DFT results

Within PBE+D3(BJ), HfTaSe<sub>4</sub> (space group #12) is found to have a V/N of 22.4 Å³/atom.